Computed values

Compound  Symmetry  Case  Method  Remark  Result
K₂NaSbO₄  I4̄, #82  -  DFT-HSE06  doubtful  directionally averaged hole effective mass (harmonic mean) 9.079 m0
α-cristobalite GeO₂  P4₁2₁2, #92  -  DFT-r2SCAN  -  directionally averaged hole effective mass (harmonic mean) 2.639 m0
Li₃PS₄  I4̄2m, #121  -  TASK  -  directionally averaged hole effective mass (harmonic mean) 1.510 m0
CoTeMoO6  P21212  sheet, 2 layers  rVV10  not the ground state  directionally averaged hole effective mass (harmonic mean) 8.367 m0; maximum site-projected spin moment 2.558 Bohr magnetons
Ca₄PoTe₃  Pm3̄m, #221  -  WC  -  directionally averaged hole effective mass (harmonic mean) 0.286 m0
calcium gallium oxide Ca₂Ga₂O₅  Ima2, #46  -  N12  doubtful  directionally averaged hole effective mass (harmonic mean) 1.188 m0
hafnium platinum sulfide HfPt₂S₆  R3̄, #148  2D form, number of layers: 1  r2SCAN+D3(BJ)  -  directionally averaged hole effective mass (harmonic mean) 2.355 m0
Sn₄PtS₅Se₅  Cm, #8  2D form, number of layers: 1  rev-vdW-DF2  -  directionally averaged hole effective mass (harmonic mean) 0.469 m0
orthorhombic SiP₂  Pnma, #62  2D form, 3 monolayers  DFT (LDA)  -  directionally averaged hole effective mass (harmonic mean) 0.684 m0
WMo2S5Te  Cm  sheet, 1 layer  HSE12s  doubtful  directionally averaged hole effective mass (harmonic mean) 0.487 m0
Mg₂Ge₂Sb₃As  C2, #5  -  DFT-r2SCAN  -  directionally averaged hole effective mass (harmonic mean) 0.132 m0; mixing enthalpy with respect to I4̄2d MgGeAs₂ and I4̄2d MgGeSb₂ 9.811 meV/atom
Mg₄SnTe₂Se₃  Cm, #8  -  DFT-r2SCAN  doubtful  directionally averaged hole effective mass (harmonic mean) 0.994 m0
SrPb₄Se₄S  Immm, #71  -  DFT-r2SCAN  -  directionally averaged hole effective mass (harmonic mean) 0.201 m0; mixing enthalpy with respect to Immm SrPb₄Se₅ and Immm SrPb₄S₅ 2.069 meV/atom
Mo₃S₂Se₃Te  Cm, #8  -  rVV10  -  directionally averaged hole effective mass (harmonic mean) 0.976 m0; isotropic shear modulus μ (Hill approximation) 29.99 GPa; Young's modulus E in the Hill approximation 75.01 GPa; polycrystalline Poisson's ratio ν (Hill average) 0.251
AgCdHgAlS₄  Ama2, #40  -  DFT-r2SCAN  -  directionally averaged hole effective mass (harmonic mean) 0.443 m0; mixing enthalpy with respect to Ama2 AgCd₂AlS₄ and Ama2 AgHg₂AlS₄ -3.592 meV/atom
KLi2VO4  I-42m  -  optB88-vdW  doubtful  directionally averaged hole effective mass (harmonic mean) 2.872 m0
SrIn2SnO6  R-3  -  HISS+SOC  doubtful  directionally averaged hole effective mass (harmonic mean) 1.620 m0
Mg₁₂S₁₀TeSe  C2, #5  -  HLE17  doubtful  directionally averaged hole effective mass (harmonic mean) 1.224 m0
Mn2Ta2O7  C2/m  -  MVS  not the ground state; doubtful  directionally averaged hole effective mass (harmonic mean) 1.946 m0
Pt₂S₃Se  C2/m, #12  -  rev-vdW-DF2  doubtful  directionally averaged hole effective mass (harmonic mean) 0.833 m0
potassium tin hydride KSnH  Ama2, #40  -  SCAN  -  directionally averaged hole effective mass (harmonic mean) 0.433 m0
strontium tin sulfide Sr₂SnS₃  C2/c, #15  -  DFT-HSE06  doubtful  directionally averaged hole effective mass (harmonic mean) 0.458 m0
CsHBr₂  I4/mcm, #140  -  SCAN  -  directionally averaged hole effective mass (harmonic mean) 1.247 m0
Li₂BaSrBi₂ intermetallic  C2/m, #12  -  DFT-PBEsol  -  directionally averaged hole effective mass (harmonic mean) 0.100 m0; isotropic shear modulus μ (Hill approximation) 23.81 GPa; Young's modulus E in the Hill approximation 56.71 GPa; polycrystalline Poisson's ratio ν (Hill average) 0.191; longitudinal sound velocity vl (polycrystalline) 3.217 km s⁻¹; aggregate shear-wave velocity VS 1.989 km s⁻¹